crystal  system  theory  remark  result
slab model of the orthorhombic Pca21 HfO2 (011) surface (free-standing, 8 cation layers)  polar axis [001], F-substituted surfaces, 3 O per 37 Å² on each face exchanged for 2 F apiece  PBEsol on r²SCAN+rVV10 geometries  not checked against measurements; includes the effect of the field from its faces' net charge; rough, as the bare film leaves this phase  ΔE per O → 2 F exchange vs. the bare slab (HF in, H2O out, negative if favorable) -1.503 eV
unsupported (111) nanosheet comprising 5 cationic layers of c-ZrO2 (Fm-3m)  double-sided H2O adsorption, 4 per side per 45 Å² cell  PBEsol on r²SCAN+rVV10 geometries  the same calculation in r2SCAN+rVV10 missed its lab check; the film left that phase as it relaxed, and what it became depends on the search; the bare film was held to its symmetry  binding energy per adsorbed H2O relative to the pristine film (negative for favorable binding) -1.115 eV